We ran HSE on the (100) facet of tetragonal CdSnZn2Te4 (I-4) (film 13.0 angstroms in thickness) (remark: doubtful: the cells may differ in a second way, such as a distortion that only some of them made, so their differences needn't come from the stated change) and found that its CBM depth below vacuum is 4.00 eV.
When the (110) facet of sphalerite ZnTe (film 12.8 angstroms in thickness) is calculated with optB86b-vdW, the CBM depth below vacuum is 3.73 eV. Measurements on ZnTe (cubic, F-43m) find an electron affinity of 3.5 eV.
We ran HSE on the (100) surface of Cs2SCl4Br2 (I4/mmm) (11.1 Å film) and found that its CBM depth below vacuum is 3.87 eV.
We ran HSEsol on the (010) surface of TiVO4 (Imm2) (5.6 Å film) and found that its CBM depth below vacuum is 4.47 eV.
When an isolated sheet of monoclinic InAt3 (C2/m) (2-layer-thick film) is calculated with rVV10, the CBM depth below vacuum is 5.02 eV.
We ran DFT-LDA on an isolated sheet of trigonal Sc2S3 (P-3m1) (layer count 1) and found that its CBM depth below vacuum is 5.26 eV.
When an isolated sheet of orthorhombic WSSe (Pnma) (2-layer-thick film) is calculated with DFT-LDA, the CBM depth below vacuum is 4.04 eV.
When the (001) surface of KLiO (Cmce) (9.6 Å film) is calculated with HSE, the CBM depth below vacuum is 1.65 eV.
When the (010) facet of orthorhombic In2GaAl2As5 (Imm2) (film 4.1 angstroms in thickness) is calculated with r²SCAN, the CBM depth below vacuum is 3.68 eV.
We ran HSE06+D3 on an isolated sheet of monoclinic InSb5Te9 (Cm) (2-layer-thick film) (remark: doubtful) and found that its CBM depth below vacuum is 4.56 eV.
When a film, in (11-20) orientation, of ZnSnSbBi (about 9 Å thick, orientation given in the ordered crystal's axes, with arsenic in place of the outermost bismuth) is calculated with GGA-PBEsol, the CBM depth below vacuum is 4.46 eV.
When the (11-20) facet of rhombohedral KClF6 (R-3) (film 11.2 angstroms in thickness) is calculated with PBEsol+D3(BJ), the CBM depth below vacuum is 5.05 eV.
We ran r²SCAN on the (100) facet of tetragonal ordered In0.8Al0.2P (I-4m2) (film 6.1 angstroms in thickness) and found that its CBM depth below vacuum is 4.64 eV.
When the (100) facet of triclinic Au5BiS4 (P-1) (film 12.1 angstroms in thickness) is calculated with r²SCAN+SOC, the CBM depth below vacuum is 4.98 eV.
When an isolated sheet of monoclinic ordered PtS0.5Se1.5 (P21/m) (2-layer-thick film) is calculated with DFT-LDA, the CBM depth below vacuum is 4.92 eV.
When a sheet of CdClI (P21/m) (3 layers) is calculated with MVS, the CBM depth below vacuum is 3.15 eV.
When an isolated sheet of WMoSSe3 is calculated with r²SCAN+rVV10 (remark: doubtful), the CBM depth below vacuum is 4.07 eV.
We ran GGA-PBEsol on the (11-20) facet of hexagonal NaBeP (P63/mmc) (film 7.3 angstroms in thickness) and found that its CBM depth below vacuum is 2.92 eV.
We ran PBEsol+U+D3(BJ) on the (100) facet of alpha-Na2UO4 (film 11.4 angstroms in thickness) and found that its CBM depth below vacuum is 3.41 eV.
When Te substituting for S (site 1 of 3) in a sheet of Hf2Pt2S3Se5 (1 in 9) is calculated with r²SCAN+D3(BJ)-ATM, the CBM depth below vacuum is 5.01 eV.
When the (001) facet of orthorhombic CaZnO2 (Pnma) (film 5.3 angstroms in thickness) is calculated with r²SCAN+D3(BJ)-ATM, the CBM depth below vacuum is 2.97 eV.
We ran PBEsol+D3(BJ) on a sheet of AlPSiS (P3m1) (1 layer) (remark: doubtful) and found that its CBM depth below vacuum is 4.15 eV.
When the (100) facet of tetragonal Ba2InO3Cl (P4/nmm) (film 10.5 angstroms in thickness) is calculated with HSE, the CBM depth below vacuum is 2.38 eV.
When the (100) surface of Cd2SSe (Pmmn) (3.9 Å film) is calculated with GGA-PBEsol, the CBM depth below vacuum is 4.32 eV.
We ran HSE12+SOC on the (100) facet of tetragonal SrTiN2 (P4/nmm) (film 5.8 angstroms in thickness) and found that its CBM depth below vacuum is 1.38 eV.
When an isolated sheet of monoclinic NiS2 (P21/c) (layer count 1) is calculated with HSE, the CBM depth below vacuum is 3.74 eV.
When the (001) facet of monoclinic In2GaAlSe6 (C2/c) (film 5.3 angstroms in thickness) is calculated with DFT-LDA, the CBM depth below vacuum is 4.24 eV.
We ran GGA-PBEsol on the (110) facet of monoclinic BaTiV2O8 (C2/m) (film 4.7 angstroms in thickness) and found that its CBM depth below vacuum is 4.96 eV.
When the (11-20) surface of SnGeSeTe (R3m) (6.3 Å film) is calculated with HSEsol, the CBM depth below vacuum is 4.19 eV.
We ran GGA-PBEsol on an isolated sheet of orthorhombic MoSeTe (Pnnm) (3-layer-thick film) and found that its CBM depth below vacuum is 4.00 eV.
We ran PBEsol+D3 on an isolated sheet of rhombohedral Sb2S2Te (R-3m) (2-layer-thick film) and found that its CBM depth below vacuum is 4.92 eV.
When a sheet of WMoSe2Te2 (Cm) (2 layers) is calculated with r²SCAN-L, the CBM depth below vacuum is 3.78 eV.